Simulation summary

At the transition-state theory on PBEsol with r2SCAN+rVV10's prefactor level, a single Re adatom on Cu(111) (remark: the same calculation in r2SCAN+rVV10 missed its lab check on barriers; only a scale, as the barrier is under 3 kT) shows an adatom hop rate per path along the easy diffusion direction at 25 °C of 9.5e+11 s⁻¹, an adatom hop rate per path along the easy diffusion direction at 100 °C of 1e+12 s⁻¹, an adatom hop rate per path along the easy diffusion direction at 250 °C of 1e+12 s⁻¹ and an adatom hop rate per path along the easy diffusion direction at 400 °C of 1.1e+12 s⁻¹. According to transition-state theory on RPBE with r2SCAN+rVV10's prefactor, Cl_1 on Ag(100) (remark: the same calculation in r2SCAN+rVV10 missed its lab check on barriers; only a scale, as the barrier is under 3 kT) has an adatom hop rate per path along the easy diffusion direction at 25 °C of 1.6e+11 s⁻¹, an adatom hop rate per path along the easy diffusion direction at 100 °C of 2.3e+11 s⁻¹, an adatom hop rate per path along the easy diffusion direction at 250 °C of 3.7e+11 s⁻¹ and an adatom hop rate per path along the easy diffusion direction at 400 °C of 4.8e+11 s⁻¹. According to transition-state theory on r2SCAN+rVV10, a single tungsten adatom on aluminum (111) subjected to 1.5% in-plane biaxial compression (remark: not checked against measurements; the adatom is metastable, as it's lower once it enters or rearranges the surface; the prefactor is assumed, and may be tenfold off) has an adatom hop rate per path along the easy diffusion direction at 25 °C of 5.6e+10 s⁻¹ and an adatom hop rate per path along the easy diffusion direction at 100 °C of 1.8e+11 s⁻¹. According to transition-state theory on RPBE with r2SCAN+rVV10's prefactor, one Al adatom on strained Ru(0001) (εxx = εyy = +3%) (remark: not checked against measurements) has an adatom hop rate per path along the easy diffusion direction at 25 °C of 1.1e+09 s⁻¹, an adatom hop rate per path along the easy diffusion direction at 100 °C of 5.7e+09 s⁻¹, an adatom hop rate per path along the easy diffusion direction at 250 °C of 3.7e+10 s⁻¹ and an adatom hop rate per path along the easy diffusion direction at 400 °C of 1.1e+11 s⁻¹. According to transition-state theory on rev-vdW-DF2 with r2SCAN+rVV10's prefactor, S₁/h-BN monolayer (single adatom) (remark: the same calculation in r2SCAN+rVV10 missed its lab check on barriers; the search for paths was incomplete; assumes that the spin changes freely along the path) has an adatom hop rate per path along the easy diffusion direction at 25 °C of 99 s⁻¹, an adatom hop rate per path along the easy diffusion direction at 100 °C of 21000 s⁻¹, an adatom hop rate per path along the easy diffusion direction at 250 °C of 9.8e+06 s⁻¹ and an adatom hop rate per path along the easy diffusion direction at 400 °C of 3e+08 s⁻¹. According to transition-state theory on HSE06//r2SCAN+rVV10 with r2SCAN+rVV10's prefactor, a single Cu adatom on a WS₂ monolayer (remark: the same calculation in r2SCAN+rVV10 missed its lab check on barriers) has an adatom hop rate per path along the easy diffusion direction at 25 °C of 7e+10 s⁻¹ and an adatom hop rate per path along the easy diffusion direction at 100 °C of 1.6e+11 s⁻¹. At the transition-state theory on r2SCAN+rVV10 level, Nb_1 on Pt(100) (remark: this method missed its lab check on barriers; the adatom is metastable, as it's lower once it enters or rearranges the surface) shows an adatom hop rate per path along the easy diffusion direction at 25 °C of 2.4e-20 s⁻¹, an adatom hop rate per path along the easy diffusion direction at 100 °C of 7e-14 s⁻¹, an adatom hop rate per path along the easy diffusion direction at 250 °C of 1.6e-06 s⁻¹ and an adatom hop rate per path along the easy diffusion direction at 400 °C of 0.020 s⁻¹. At the transition-state theory on RPBE level, a single cobalt adatom on the (111) surface of rhodium with quarter-monolayer chlorine coverage (remark: not checked against measurements; the added element's arrangement is assumed; the prefactor is assumed, and may be tenfold off) shows an adatom hop rate per path along the easy diffusion direction at 25 °C of 110000 s⁻¹, an adatom hop rate per path along the easy diffusion direction at 100 °C of 4.9e+06 s⁻¹, an adatom hop rate per path along the easy diffusion direction at 250 °C of 4.1e+08 s⁻¹ and an adatom hop rate per path along the easy diffusion direction at 400 °C of 5.1e+09 s⁻¹.